Relaxed structures from a DFT study of CO on Se's site in free-standing monolayer 1T-PtSe2

They can include metastable forms and reference structures, such as a clean host or a free molecule. Learned potentials proposed many of the starting structures, and made any amorphous part.

A slab (COPt25Se49, charge -2), relaxed in HSE06:
76
Lattice="18.4601 0 0 -9.23 15.9869 0 0 0 19" pbc="T T F"
Se 4.156 4.532 7.541
Se 16.521 1.012 7.839
Se 1.765 1.093 7.928
Se 5.514 1.065 7.866
Se 9.211 1.078 7.899
Se 12.875 1.066 7.894
Se -0.017 4.18 7.928
Se 7.449 4.288 7.871
Se 11.08 4.281 7.942
Se 14.706 4.302 7.904
Se -1.877 7.433 7.943
Se 1.833 7.441 7.866
Se 5.591 7.505 7.871
Se 9.279 7.489 7.949
Se -0.033 10.634 7.897
Se 3.693 10.636 7.899
Se 7.401 10.652 7.942
Se -5.578 13.843 7.943
Se -1.884 13.84 7.897
Se 1.814 13.837 7.88
Se 5.514 13.815 7.894
Se 9.232 13.782 7.903
Se 12.942 7.463 8.001
Se -3.72 10.642 7.965
Se 11.088 10.675 8.001
Pt 1.851 3.201 9.135
Pt 5.573 3.227 9.112
Pt 3.735 6.411 9.112
Pt 3.65 0.033 9.186
Pt 7.353 0.001 9.182
Pt 18.353 0.091 9.233
Pt 16.639 3.059 9.232
Pt 9.235 3.196 9.223
Pt 12.911 3.181 9.226
Pt 0.007 6.343 9.186
Pt 7.404 6.407 9.191
Pt -1.854 9.57 9.235
Pt 1.831 9.565 9.182
Pt 5.539 9.598 9.223
Pt -3.716 12.794 9.235
Pt -0.028 12.774 9.192
Pt 3.661 12.768 9.194
Pt 7.364 12.789 9.226
Pt 1.811 15.971 9.194
Pt 5.477 15.952 9.185
Pt 11.088 6.394 9.272
Pt 14.784 6.36 9.281
Pt -5.537 9.593 9.302
Pt 9.235 9.604 9.272
Pt 11.053 12.821 9.28
C -0.498 1.845 10.318
Se 3.687 2.211 10.384
Se 1.912 5.285 10.384
Se 5.542 5.332 10.428
Se 7.358 2.118 10.498
Se 11.077 2.083 10.541
Se 14.733 2.073 10.507
Se -1.796 5.222 10.512
Se 9.217 5.318 10.529
Se 0.009 8.49 10.497
Se 3.667 8.512 10.498
Se 7.368 8.521 10.529
Se -1.853 11.72 10.522
Se 1.816 11.702 10.49
Se 5.497 11.749 10.541
Se -3.719 14.947 10.497
Se -0.034 14.907 10.49
Se 3.639 14.891 10.503
Se 7.316 14.92 10.507
Se -7.452 15.018 10.511
Se 12.927 5.287 10.564
Se -3.665 8.508 10.588
Se 11.072 8.524 10.593
Se 9.196 11.749 10.564
Se -5.54 11.757 10.588
O -0.255 1.984 11.459

A slab (COPt25Se49, charge +2), relaxed in rev-vdW-DF2:
76
Lattice="18.5935 0 0 -9.2967 16.1024 0 0 0 19" pbc="T T F"
Se 1.834 1.088 7.444
Se 5.57 1.071 7.457
Se 9.301 1.064 7.485
Se 13.019 1.063 7.513
Se 3.717 4.298 7.486
Se 7.441 4.285 7.458
Se 11.191 4.279 7.492
Se -1.849 7.516 7.513
Se 1.836 7.504 7.483
Se 5.574 7.511 7.454
Se 9.313 7.505 7.454
Se 13.046 7.492 7.491
Se -3.708 10.736 7.485
Se -0.005 10.738 7.501
Se 3.71 10.74 7.476
Se 7.438 10.74 7.454
Se 11.165 10.736 7.458
Se -5.579 13.964 7.457
Se -1.859 13.955 7.492
Se 1.855 13.958 7.501
Se 5.575 13.981 7.484
Se 9.292 13.954 7.486
Se 16.717 1.123 7.557
Se 15.011 4.215 7.607
Se -0.051 4.284 7.557
Pt 1.869 3.239 8.748
Pt 9.286 16.085 8.748
Pt 3.704 0.008 8.779
Pt 7.428 0.004 8.803
Pt 5.565 3.231 8.779
Pt 9.298 3.218 8.801
Pt 13.033 3.21 8.846
Pt -3.701 6.431 8.845
Pt 3.725 6.43 8.785
Pt 7.442 6.437 8.776
Pt 11.165 6.436 8.805
Pt -5.575 9.662 8.801
Pt -1.861 9.668 8.83
Pt 1.86 9.66 8.811
Pt 5.578 9.661 8.789
Pt 9.302 9.659 8.776
Pt -3.727 12.888 8.803
Pt -0.005 12.885 8.825
Pt 3.72 12.882 8.811
Pt 7.45 12.882 8.785
Pt 11.141 12.888 8.779
Pt 1.853 16.101 8.83
Pt -0.001 6.451 8.85
Pt 5.57 16.098 8.85
Pt -1.799 3.185 9.084
Se 3.668 2.151 10.105
Se 7.414 2.165 10.109
Se 11.148 2.16 10.139
Se 1.865 5.33 10.141
Se 5.589 5.373 10.124
Se 9.293 5.374 10.118
Se -3.734 8.588 10.139
Se 3.731 8.568 10.11
Se 7.448 8.582 10.102
Se 11.148 8.588 10.118
Se -5.605 11.82 10.109
Se -1.876 11.819 10.146
Se 1.869 11.803 10.138
Se 5.601 11.807 10.11
Se 9.298 11.796 10.124
Se -3.743 15.043 10.122
Se -0.017 15.038 10.147
Se 7.473 15.042 10.141
Se -7.466 15.071 10.105
Se 13.012 5.37 10.161
Se 0.008 8.6 10.159
Se 3.712 15.016 10.159
Se 14.798 2.098 10.259
Se -1.855 5.459 10.259
C -0.66 2.528 10.528
O -0.225 2.276 11.556

A slab (COPt64Se127, charge +2), relaxed in r2SCAN+rVV10:
193
Lattice="29.4756 0 0 -14.7378 25.5266 0 0 0 19" pbc="T T F"
Se 12.893 7.437 7.448
Se 11.043 10.636 7.448
Se 14.741 10.634 7.442
Se 12.891 13.836 7.448
Se 16.585 13.834 7.448
Se 1.816 1.079 7.488
Se 5.509 1.063 7.48
Se 9.203 1.057 7.483
Se 12.895 1.053 7.489
Se 16.586 1.052 7.502
Se 20.277 1.052 7.524
Se 7.347 4.248 7.474
Se 11.042 4.243 7.466
Se 14.742 4.242 7.47
Se 18.443 4.24 7.489
Se 22.159 4.235 7.533
Se 3.668 4.255 7.519
Se 1.814 7.431 7.524
Se 5.504 7.436 7.482
Se 9.196 7.439 7.456
Se 16.593 7.435 7.457
Se 20.295 7.428 7.488
Se 23.992 7.41 7.533
Se -3.668 10.631 7.524
Se -0.005 10.635 7.535
Se 3.667 10.633 7.504
Se 7.35 10.633 7.472
Se 18.438 10.631 7.457
Se 22.129 10.625 7.489
Se -5.513 13.827 7.502
Se -1.837 13.828 7.53
Se 1.835 13.829 7.525
Se 5.513 13.831 7.496
Se 9.198 13.834 7.468
Se 20.277 13.83 7.47
Se -7.36 17.023 7.489
Se -3.678 17.02 7.52
Se 0 17.019 7.534
Se 3.678 17.022 7.523
Se 7.358 17.027 7.496
Se 11.046 17.036 7.472
Se 14.736 17.033 7.456
Se 18.426 17.033 7.466
Se -9.209 20.219 7.483
Se -5.523 20.211 7.507
Se -1.841 20.208 7.527
Se 1.84 20.208 7.533
Se 5.521 20.213 7.524
Se 9.205 20.225 7.504
Se 12.892 20.233 7.481
Se 16.575 20.231 7.473
Se -11.061 23.415 7.48
Se -7.373 23.402 7.493
Se -3.685 23.395 7.507
Se 0.001 23.393 7.52
Se 3.686 23.394 7.53
Se 7.367 23.405 7.534
Se 11.052 23.431 7.523
Se 14.729 23.413 7.519
Se 23.959 1.055 7.557
Se 27.626 1.103 7.591
Se -0.037 4.242 7.591
Se 25.928 4.175 7.645
Se -1.83 7.441 7.558
Pt 3.674 0.006 8.812
Pt 7.36 0.004 8.811
Pt 11.049 0.003 8.818
Pt 14.736 0.002 8.828
Pt 18.421 0 8.844
Pt 1.857 3.203 8.802
Pt 5.505 3.198 8.807
Pt 9.201 3.189 8.8
Pt 12.893 3.192 8.797
Pt 16.582 3.192 8.808
Pt 20.274 3.19 8.834
Pt 3.683 6.367 8.823
Pt 7.363 6.379 8.794
Pt 11.05 6.381 8.779
Pt 14.739 6.381 8.779
Pt 18.429 6.379 8.799
Pt 22.12 6.374 8.842
Pt -5.521 9.565 8.834
Pt 1.841 9.57 8.846
Pt 5.521 9.568 8.813
Pt 9.208 9.571 8.781
Pt 12.895 9.572 8.766
Pt 16.583 9.571 8.773
Pt 20.27 9.568 8.799
Pt -7.368 12.761 8.808
Pt -3.685 12.764 8.844
Pt 3.685 12.762 8.833
Pt 7.368 12.762 8.802
Pt 11.052 12.764 8.776
Pt 14.738 12.764 8.766
Pt 18.423 12.762 8.779
Pt -9.213 15.956 8.797
Pt -5.529 15.955 8.829
Pt 5.528 15.953 8.83
Pt 9.212 15.956 8.801
Pt 12.896 15.958 8.781
Pt 16.579 15.958 8.779
Pt -7.373 19.148 8.818
Pt -3.688 19.147 8.843
Pt 7.37 19.145 8.833
Pt -11.057 19.154 8.8
Pt 11.054 19.152 8.812
Pt 14.737 19.152 8.794
Pt -9.219 22.342 8.811
Pt -5.533 22.339 8.827
Pt -1.846 22.338 8.843
Pt 9.213 22.338 8.846
Pt 12.907 22.344 8.823
Pt 16.563 22.351 8.807
Pt 14.734 25.507 8.801
Pt 23.971 3.179 8.892
Pt -3.663 6.369 8.893
Pt 0.001 6.386 8.892
Pt -1.841 9.576 8.869
Pt 0 12.765 8.857
Pt -1.844 15.956 8.854
Pt 1.842 15.955 8.853
Pt -0.002 19.146 8.858
Pt 3.684 19.145 8.853
Pt 1.84 22.336 8.854
Pt 5.525 22.335 8.856
Pt 7.366 25.524 8.868
Pt 11.05 25.523 8.892
Pt -1.771 3.15 9.105
Se 7.346 2.14 10.125
Se 11.043 2.142 10.124
Se 14.733 2.143 10.133
Se 18.421 2.142 10.15
Se 9.208 5.326 10.114
Se 12.892 5.329 10.106
Se 16.577 5.329 10.117
Se 20.261 5.324 10.148
Se 3.692 8.487 10.149
Se 7.376 8.503 10.12
Se 11.056 8.511 10.097
Se 14.736 8.513 10.093
Se 18.417 8.512 10.112
Se 22.099 8.508 10.149
Se -5.54 11.694 10.15
Se 5.538 11.687 10.136
Se 9.221 11.693 10.108
Se 12.899 11.698 10.09
Se 16.575 11.699 10.093
Se 20.253 11.697 10.117
Se -7.385 14.887 10.133
Se 7.383 14.882 10.134
Se 11.064 14.885 10.108
Se 14.738 14.887 10.097
Se 18.411 14.888 10.107
Se -9.23 18.083 10.124
Se 9.228 18.078 10.136
Se 12.905 18.078 10.12
Se 16.572 18.08 10.114
Se -11.076 21.286 10.125
Se -7.388 21.279 10.143
Se 11.076 21.276 10.148
Se -9.226 24.472 10.138
Se -5.541 24.476 10.143
Se 3.641 2.122 10.152
Se 22.104 2.136 10.183
Se 1.848 5.274 10.189
Se 5.534 5.318 10.153
Se 23.95 5.317 10.207
Se -3.693 8.507 10.183
Se 0.01 8.515 10.199
Se -1.847 11.704 10.184
Se 1.852 11.691 10.17
Se -3.697 14.89 10.168
Se 0 14.89 10.181
Se 3.695 14.883 10.164
Se -5.543 18.083 10.155
Se -1.851 18.084 10.178
Se 1.844 18.08 10.181
Se 5.538 18.076 10.164
Se -3.698 21.28 10.163
Se -0.007 21.279 10.177
Se 3.685 21.272 10.181
Se 7.381 21.268 10.169
Se 14.741 21.266 10.152
Se -12.912 24.503 10.151
Se -1.852 24.476 10.155
Se 1.836 24.474 10.167
Se 5.521 24.465 10.184
Se 9.21 24.451 10.199
Se 12.936 24.48 10.188
Se 25.735 2.079 10.295
Se -1.829 5.391 10.296
C -0.637 2.494 10.537
O -0.204 2.244 11.558

A slab (COPt25Se49, charge +1, net moment 1 μB), relaxed in rev-vdW-DF2:
76
Lattice="18.5935 0 0 -9.2967 16.1024 0 0 0 19" pbc="T T F"
Se 16.68 1.042 7.636
Se 1.839 1.09 7.695
Se 5.566 1.07 7.714
Se 9.286 1.072 7.723
Se 12.996 1.067 7.698
Se 0.004 4.268 7.696
Se 3.741 4.307 7.716
Se 7.447 4.302 7.714
Se 11.166 4.303 7.733
Se 14.906 4.292 7.745
Se -1.855 7.5 7.75
Se 1.85 7.505 7.714
Se 5.59 7.519 7.714
Se 9.321 7.528 7.743
Se -0.01 10.727 7.744
Se 3.712 10.727 7.723
Se 7.45 10.739 7.733
Se 1.844 13.946 7.727
Se 5.563 13.942 7.698
Se -5.589 13.966 7.75
Se -1.871 13.951 7.744
Se 9.311 13.984 7.745
Se 13.044 7.514 7.774
Se -3.72 10.734 7.767
Se 11.17 10.76 7.774
Pt 3.697 0.019 9.047
Pt 1.902 3.245 8.955
Pt 5.574 3.234 9.027
Pt 9.3 3.221 9.05
Pt 13.035 3.215 9.036
Pt 0.006 6.412 9.047
Pt 3.728 6.43 9.027
Pt 7.448 6.447 9.047
Pt 3.711 12.874 9.043
Pt 7.442 12.901 9.036
Pt 1.849 16.099 9.043
Pt 5.553 16.088 9.016
Pt 7.425 0.003 9.053
Pt -0.057 0.12 9.07
Pt -1.784 3.111 9.071
Pt -3.691 6.406 9.087
Pt 11.171 6.442 9.077
Pt -1.859 9.65 9.078
Pt 1.856 9.649 9.053
Pt -5.571 9.666 9.1
Pt 5.58 9.664 9.05
Pt 9.305 9.674 9.077
Pt -7.454 12.924 9.087
Pt -3.729 12.888 9.078
Pt -0.009 12.877 9.064
C -0.437 1.894 10.232
Se 14.878 2.117 10.361
Se 3.679 2.169 10.359
Se 7.42 2.162 10.36
Se 11.167 2.15 10.36
Se -1.809 5.285 10.396
Se 1.859 5.322 10.359
Se 13.027 5.343 10.399
Se 5.588 5.373 10.375
Se 9.298 5.369 10.381
Se -3.707 8.562 10.411
Se 0.007 8.557 10.384
Se 3.723 8.565 10.36
Se 7.44 8.588 10.381
Se 11.155 8.588 10.412
Se -5.595 11.832 10.411
Se -1.866 11.805 10.398
Se 1.859 11.796 10.379
Se 5.586 11.816 10.36
Se 9.281 11.83 10.399
Se -0.01 15.035 10.378
Se 3.709 15.024 10.366
Se 7.413 15.047 10.36
Se -7.483 15.114 10.396
Se -3.742 15.051 10.384
O -0.163 2.053 11.364

A slab (COPt64Se127, charge +1, net moment 1 μB), relaxed in r2SCAN+rVV10:
193
Lattice="29.4756 0 0 -14.7378 25.5266 0 0 0 19" pbc="T T F"
Se 27.583 1.035 7.641
Se 1.826 1.086 7.705
Se 5.516 1.059 7.726
Se 9.205 1.057 7.744
Se 20.254 1.06 7.736
Se 23.929 1.056 7.704
Se 0.011 4.23 7.706
Se 3.694 4.26 7.725
Se 7.368 4.255 7.716
Se 11.053 4.251 7.735
Se 14.741 4.252 7.745
Se 18.429 4.254 7.75
Se 22.121 4.252 7.747
Se 1.833 7.438 7.726
Se 5.527 7.444 7.717
Se 9.216 7.448 7.723
Se 12.904 7.448 7.737
Se 3.676 10.634 7.744
Se 7.366 10.637 7.735
Se 11.06 10.642 7.737
Se 9.211 13.83 7.745
Se 11.056 17.024 7.749
Se 9.203 20.201 7.736
Se 12.901 20.222 7.746
Se 7.352 23.39 7.731
Se 11.037 23.387 7.704
Se 12.891 1.058 7.752
Se 16.574 1.059 7.751
Se 25.829 4.242 7.752
Se -1.835 7.425 7.762
Se 16.594 7.448 7.754
Se 20.287 7.442 7.77
Se 23.984 7.423 7.786
Se -3.677 10.624 7.786
Se -0.005 10.628 7.766
Se 14.752 10.644 7.754
Se 18.441 10.64 7.775
Se 22.128 10.627 7.79
Se -5.521 13.824 7.794
Se -1.845 13.821 7.787
Se 1.834 13.822 7.771
Se 5.519 13.826 7.752
Se 12.905 13.838 7.754
Se 16.593 13.841 7.774
Se 20.275 13.833 7.789
Se -7.369 17.023 7.793
Se -3.688 17.015 7.793
Se -0.008 17.013 7.784
Se 3.675 17.013 7.768
Se 7.362 17.014 7.751
Se 14.746 17.039 7.77
Se 18.425 17.04 7.79
Se -9.218 20.221 7.786
Se -5.533 20.209 7.787
Se -1.851 20.204 7.784
Se 1.831 20.202 7.773
Se 5.514 20.201 7.755
Se 16.578 20.25 7.786
Se -11.067 23.416 7.762
Se -7.379 23.399 7.766
Se -3.692 23.395 7.771
Se -0.009 23.393 7.768
Se 3.672 23.392 7.755
Se 14.746 23.439 7.752
Pt 1.888 3.217 8.976
Pt 5.517 3.203 9.036
Pt 23.971 3.178 9.048
Pt 3.69 6.368 9.036
Pt 7.372 6.384 9.043
Pt 12.895 22.362 9.048
Pt 11.03 25.513 9.02
Pt 3.663 0.023 9.059
Pt 7.356 0.008 9.072
Pt 11.046 0.003 9.081
Pt 14.733 0 9.082
Pt 18.417 -0.002 9.073
Pt -0.055 0.124 9.077
Pt -1.763 3.081 9.077
Pt 9.207 3.192 9.058
Pt 12.895 3.192 9.068
Pt 16.582 3.191 9.072
Pt 20.271 3.186 9.067
Pt -3.65 6.334 9.1
Pt 0.009 6.351 9.059
Pt 11.057 6.384 9.055
Pt 14.743 6.383 9.068
Pt 18.432 6.379 9.081
Pt 22.125 6.367 9.093
Pt -5.51 9.551 9.113
Pt -1.835 9.551 9.097
Pt 1.843 9.557 9.072
Pt 5.526 9.568 9.059
Pt 9.215 9.574 9.055
Pt 12.902 9.576 9.065
Pt 16.589 9.574 9.084
Pt 20.277 9.566 9.103
Pt -7.363 12.758 9.115
Pt -3.682 12.752 9.114
Pt 0 12.752 9.1
Pt 3.683 12.756 9.082
Pt 7.37 12.762 9.068
Pt 11.058 12.767 9.068
Pt 14.744 12.77 9.084
Pt 18.428 12.767 9.103
Pt -1.846 15.948 9.114
Pt 1.839 15.947 9.1
Pt 5.524 15.95 9.082
Pt -9.213 15.962 9.114
Pt -5.529 15.953 9.118
Pt 9.212 15.956 9.072
Pt 12.898 15.964 9.081
Pt 16.581 15.968 9.103
Pt -3.691 19.145 9.114
Pt -0.006 19.141 9.106
Pt 3.679 19.14 9.091
Pt 7.365 19.142 9.073
Pt -11.063 19.17 9.113
Pt -7.377 19.153 9.114
Pt 11.053 19.153 9.067
Pt 14.734 19.168 9.093
Pt -5.537 22.341 9.1
Pt -1.85 22.336 9.1
Pt 1.835 22.333 9.091
Pt 5.519 22.331 9.073
Pt 9.202 22.331 9.051
Pt -12.919 22.39 9.1
Pt -9.226 22.353 9.097
Pt 7.36 25.521 9.051
C -0.419 1.886 10.241
Se 7.345 2.148 10.375
Se 11.042 2.141 10.39
Se 14.735 2.134 10.398
Se 18.428 2.128 10.393
Se 22.126 2.121 10.375
Se 25.806 2.094 10.368
Se 3.648 2.15 10.376
Se -1.784 5.228 10.408
Se 1.844 5.275 10.376
Se 5.533 5.322 10.38
Se 9.208 5.326 10.376
Se 12.894 5.324 10.387
Se 16.582 5.318 10.397
Se 20.273 5.307 10.404
Se 23.969 5.281 10.413
Se -3.663 8.466 10.427
Se 0.014 8.469 10.402
Se 3.691 8.478 10.375
Se 7.374 8.502 10.376
Se 11.055 8.51 10.381
Se 14.738 8.509 10.395
Se 18.425 8.502 10.413
Se 22.116 8.487 10.429
Se -5.522 11.681 10.437
Se -1.836 11.676 10.429
Se 1.849 11.675 10.409
Se 5.533 11.683 10.391
Se 9.215 11.695 10.387
Se 12.896 11.7 10.395
Se 16.579 11.699 10.414
Se 20.265 11.692 10.431
Se -7.374 14.887 10.439
Se -3.686 14.881 10.44
Se 0.002 14.877 10.43
Se 3.689 14.879 10.413
Se 7.374 14.885 10.398
Se 11.055 14.892 10.397
Se 14.733 14.897 10.413
Se 18.416 14.895 10.431
Se -9.226 18.095 10.437
Se -5.536 18.085 10.44
Se -1.847 18.079 10.436
Se 1.842 18.076 10.425
Se 5.53 18.078 10.408
Se 9.215 18.086 10.393
Se 12.89 18.095 10.404
Se 16.566 18.101 10.429
Se -11.08 21.313 10.427
Se -7.386 21.29 10.429
Se -3.695 21.28 10.43
Se -0.005 21.275 10.425
Se 3.684 21.272 10.411
Se 7.371 21.273 10.392
Se 11.058 21.292 10.375
Se 14.716 21.308 10.413
Se -9.239 24.495 10.401
Se -5.544 24.481 10.409
Se -1.85 24.473 10.413
Se 1.841 24.467 10.408
Se 5.529 24.464 10.392
Se 9.208 24.461 10.372
Se 12.875 24.493 10.368
Se -12.944 24.559 10.408
O -0.129 2.053 11.359

A slab (COPt25Se49), relaxed in rev-vdW-DF2:
76
Lattice="18.5935 0 0 -9.2967 16.1024 0 0 0 19" pbc="T T F"
Se 16.645 1.022 7.93
Se 12.97 1.072 8.038
Se 5.555 13.917 8.038
Se 1.865 1.135 8.105
Se 5.566 1.071 8.11
Se 9.275 1.073 8.09
Se 0.056 4.268 8.105
Se 3.702 4.284 8.134
Se 7.446 4.308 8.084
Se 11.154 4.309 8.095
Se 14.851 4.339 8.051
Se -1.851 7.493 8.139
Se 1.852 7.505 8.11
Se 5.594 7.515 8.084
Se 9.323 7.53 8.115
Se -0.012 10.722 8.118
Se 3.708 10.716 8.09
Se 7.449 10.726 8.095
Se 1.834 13.941 8.084
Se 9.324 13.913 8.053
Se -5.593 13.974 8.14
Se -1.877 13.952 8.119
Se 13.045 7.521 8.153
Se -3.724 10.732 8.151
Se 11.176 10.758 8.154
Pt 5.534 16.077 9.335
Pt 3.697 0.024 9.447
Pt 7.425 0.001 9.434
Pt 18.51 0.099 9.355
Pt 16.778 3.098 9.355
Pt 5.591 3.233 9.418
Pt 9.299 3.222 9.416
Pt 13.025 3.212 9.387
Pt 0.01 6.41 9.446
Pt 3.736 6.446 9.418
Pt 11.171 6.442 9.446
Pt 7.454 6.45 9.42
Pt 1.854 9.65 9.434
Pt 5.581 9.663 9.416
Pt 9.305 9.674 9.447
Pt -0.013 12.875 9.433
Pt 3.705 12.869 9.399
Pt 7.435 12.895 9.388
Pt 1.841 16.096 9.398
Pt 1.945 3.27 9.459
Pt -3.696 6.413 9.463
Pt -1.86 9.648 9.458
Pt -5.572 9.665 9.484
Pt -7.45 12.916 9.464
Pt -3.731 12.889 9.459
C -0.329 1.957 10.251
Se 11.163 2.141 10.722
Se 14.878 2.104 10.668
Se 7.436 2.158 10.743
Se -1.826 5.244 10.737
Se 3.728 8.581 10.743
Se 1.856 11.802 10.749
Se 5.576 11.818 10.722
Se -0.007 15.029 10.749
Se 3.706 15.022 10.71
Se -7.528 15.12 10.739
Se 7.402 15.053 10.669
Se 3.754 2.159 10.793
Se 13.027 5.333 10.755
Se 1.887 5.393 10.792
Se 5.6 5.38 10.752
Se 9.302 5.366 10.75
Se -3.701 8.565 10.803
Se 0.003 8.563 10.77
Se 7.438 8.593 10.751
Se 11.155 8.587 10.787
Se -5.589 11.835 10.804
Se -1.864 11.805 10.774
Se 9.273 11.836 10.756
Se -3.738 15.044 10.771
O 0.454 2.409 11.07

A slab (COPt64Se127), relaxed in r2SCAN+rVV10:
193
Lattice="29.4756 0 0 -14.7378 25.5266 0 0 0 19" pbc="T T F"
Se 27.552 1.016 7.941
Se 23.906 1.065 8.028
Se 11.032 23.361 8.027
Se 1.851 1.128 8.132
Se 5.521 1.061 8.138
Se 9.204 1.058 8.128
Se 12.885 1.061 8.117
Se 16.564 1.066 8.101
Se 20.239 1.069 8.074
Se 0.061 4.228 8.131
Se 7.376 4.262 8.1
Se 11.058 4.257 8.107
Se 14.738 4.261 8.112
Se 18.418 4.266 8.111
Se 22.102 4.266 8.102
Se 25.77 4.293 8.058
Se 1.838 7.441 8.137
Se 5.537 7.448 8.1
Se 9.225 7.453 8.099
Se 12.91 7.455 8.114
Se 16.594 7.459 8.136
Se 3.676 10.633 8.128
Se 7.374 10.638 8.106
Se 11.069 10.644 8.114
Se 14.759 10.648 8.143
Se 1.831 13.817 8.143
Se 5.52 13.819 8.117
Se 9.217 13.824 8.111
Se 12.914 13.832 8.135
Se -0.015 17.007 8.148
Se 3.67 17.005 8.119
Se 7.363 17.003 8.101
Se 11.062 17.008 8.11
Se -1.859 20.201 8.148
Se 1.823 20.197 8.118
Se 5.509 20.192 8.089
Se 9.203 20.183 8.073
Se 12.903 20.199 8.101
Se -3.699 23.395 8.143
Se -0.019 23.394 8.119
Se 3.661 23.392 8.089
Se 7.342 23.384 8.054
Se 14.76 23.364 8.058
Se 3.664 4.242 8.159
Se -1.827 7.421 8.162
Se 23.978 7.443 8.174
Se 20.281 7.456 8.154
Se -3.679 10.623 8.185
Se -0.004 10.624 8.158
Se 18.443 10.647 8.174
Se 22.125 10.634 8.192
Se -5.525 13.822 8.193
Se -1.85 13.816 8.171
Se 16.599 13.84 8.174
Se 20.276 13.834 8.196
Se -7.372 17.021 8.193
Se -3.695 17.012 8.175
Se 14.755 17.027 8.153
Se 18.43 17.035 8.192
Se -9.22 20.22 8.185
Se -5.539 20.208 8.171
Se 16.592 20.236 8.173
Se -11.067 23.424 8.162
Se -7.381 23.402 8.158
Pt 11.007 25.499 9.328
Pt 14.731 -0.001 9.437
Pt 29.39 0.098 9.37
Pt 27.675 3.067 9.369
Pt 5.542 3.204 9.441
Pt 9.217 3.196 9.436
Pt 12.898 3.194 9.436
Pt 16.58 3.191 9.432
Pt 20.263 3.187 9.417
Pt 23.956 3.175 9.389
Pt 3.704 6.388 9.441
Pt 7.385 6.391 9.426
Pt 11.064 6.388 9.43
Pt 14.746 6.386 9.444
Pt 5.534 9.575 9.436
Pt 9.222 9.579 9.43
Pt 12.906 9.579 9.448
Pt 7.373 12.764 9.436
Pt 11.061 12.768 9.444
Pt 5.523 15.949 9.437
Pt 9.211 15.953 9.431
Pt 3.675 19.138 9.434
Pt 7.36 19.137 9.412
Pt 11.049 19.145 9.417
Pt 1.832 22.331 9.434
Pt 5.513 22.328 9.402
Pt 9.193 22.322 9.376
Pt 12.885 22.35 9.388
Pt 3.673 25.523 9.412
Pt 7.349 25.518 9.376
Pt 3.665 0.028 9.473
Pt 7.362 0.008 9.47
Pt 11.049 0.002 9.455
Pt 1.931 3.242 9.493
Pt -3.66 6.343 9.476
Pt 0.014 6.349 9.472
Pt 18.43 6.381 9.458
Pt 22.12 6.369 9.466
Pt -1.833 9.549 9.492
Pt -5.512 9.554 9.514
Pt 1.845 9.562 9.469
Pt 16.591 9.576 9.477
Pt 20.277 9.568 9.501
Pt -7.362 12.759 9.521
Pt -3.681 12.752 9.509
Pt -0.001 12.752 9.483
Pt 3.684 12.758 9.455
Pt 14.746 12.771 9.476
Pt 18.43 12.768 9.509
Pt -1.847 15.948 9.491
Pt 1.837 15.947 9.462
Pt -9.212 15.963 9.521
Pt -5.529 15.953 9.514
Pt 12.899 15.961 9.457
Pt 16.582 15.967 9.501
Pt -3.692 19.145 9.491
Pt -0.008 19.14 9.464
Pt -11.062 19.168 9.513
Pt -7.377 19.154 9.509
Pt 14.733 19.163 9.465
Pt -5.537 22.341 9.484
Pt -1.851 22.335 9.462
Pt -12.917 22.377 9.476
Pt -9.227 22.355 9.492
C -0.324 1.939 10.262
Se 18.422 2.117 10.746
Se 22.112 2.106 10.717
Se 25.79 2.075 10.673
Se 9.203 18.086 10.746
Se 3.682 21.271 10.749
Se 7.36 21.271 10.722
Se 11.037 21.287 10.716
Se 5.522 24.456 10.722
Se 9.192 24.452 10.691
Se 12.85 24.487 10.673
Se 3.732 2.143 10.819
Se 7.375 2.15 10.769
Se 11.054 2.139 10.766
Se 14.738 2.128 10.76
Se -1.809 5.188 10.754
Se 5.554 5.334 10.769
Se 9.221 5.328 10.755
Se 12.899 5.321 10.761
Se 16.582 5.311 10.769
Se 20.269 5.296 10.77
Se 23.963 5.267 10.765
Se 1.88 5.35 10.818
Se -3.66 8.47 10.828
Se 0.013 8.478 10.802
Se 3.707 8.502 10.769
Se 7.383 8.513 10.755
Se 11.058 8.512 10.76
Se 14.738 8.506 10.781
Se 18.424 8.497 10.804
Se 22.116 8.482 10.821
Se -5.517 11.687 10.842
Se -1.831 11.68 10.82
Se 1.853 11.688 10.795
Se 5.537 11.694 10.765
Se 9.215 11.701 10.761
Se 12.894 11.701 10.781
Se 16.577 11.698 10.814
Se 20.267 11.692 10.837
Se -7.369 14.891 10.844
Se -3.68 14.885 10.829
Se 0.005 14.884 10.804
Se 3.689 14.887 10.777
Se 7.37 14.89 10.76
Se 11.048 14.896 10.768
Se 14.728 14.899 10.804
Se 18.416 14.897 10.837
Se -9.218 18.096 10.842
Se -5.529 18.088 10.829
Se -1.841 18.082 10.807
Se 1.843 18.08 10.779
Se 5.525 18.081 10.753
Se 12.879 18.097 10.77
Se 16.561 18.103 10.82
Se -11.075 21.312 10.828
Se -7.38 21.291 10.819
Se -3.688 21.28 10.804
Se 0 21.274 10.779
Se 14.701 21.31 10.764
Se -9.231 24.49 10.802
Se -5.531 24.478 10.795
Se -1.843 24.469 10.777
Se 1.841 24.462 10.753
Se -12.99 24.557 10.756
O 0.471 2.398 11.059
